Formula; Space group; Method; Result
Pt7LaBa; R-3m, No. 166; r2SCAN; bulk modulus 156 GPa
Bi2AuAg2Cs3; C2/m, No. 12; PBE; calculated band gap 1.1 eV
AgLuF4; P-6, No. 174; HSE06; calculated band gap 4.5 eV
Fe2RbO4; P6322, No. 182; r2SCAN+U; calculated least direct gap 0.47 eV